Within DFT (r2SCAN), UPu2S6 (Immm) is found to have an electronic density of states N(EF) with SO coupling of 0.57 per eV per atom.

Within DFT (r2SCAN), La₄AgAl (P2₁/m) is found to have a reflectivity (450 nm) of 58 %, a reflectivity (550 nm) of 64 %, a reflectivity (633 nm) of 66 % and a reflectivity (650 nm) of 65 %.

Within hybrid DFT (HSE06), LiTl₂PS₄ (Fddd) is found to have a computed smallest direct band-gap energy Eg,dir of 2.79 eV, a computed band gap in the presence of spin-orbit coupling of 2.60 eV and a computed lowest direct bandgap including spin-orbit interaction of 2.65 eV.

Within DFT (r2SCAN), Bi₂MgS₄ (C2/m) is found to have a m*_DOS (electrons) of 0.80 m_0, a conduction-band effective DOS at room temperature of 1.8e+19 per cm³, an energy of the next conduction band above the lowest one of 0.04 eV, a hole effective mass mh* of 1.7 m_0, a valence band DOS mass of 2.3 m_0 and a VB effective density of states at room temperature of 8.8e+19 per cm³.

Within DFT (r2SCAN), NaFeHfS₃ (P-1) is found to have a formation enthalpy of -1.36 eV per atom.

Within DFT (r2SCAN), Na₄Sc₃SbSe₈ (R-3m) is found to have a NN Sc–Se separation of 2.74 Å, a NN Sb–Se separation of 2.83 Å and a NN Na–Se separation of 2.94 Å.

Within DFT (r2SCAN), EuHCl (P4/nmm) is found to have a number of 5d electrons per europium atom in filled states of 1.1, an occupied Eu 5d band centre relative to the VBM of -4.89 eV, a number of 4f electrons per europium atom in filled states of 7.0, an occupied Eu 4f band centre relative to the VBM of -0.11 eV, a number of 1s electrons per hydrogen atom in filled states of 1.2 and an occupied H 1s band centre relative to the VBM of -4.03 eV.

Within r2SCAN+U, K₃CrW₂O₉ (P-3m1) is found to have an energy above the hull (EAH) of 23 meV atom⁻¹ and a ρ_calc of 6.32 g/cm³.